H2Hg2SiO5 (Imm2) was studied in revTPSS, where its mean electron effective mass equals 0.34 electron masses.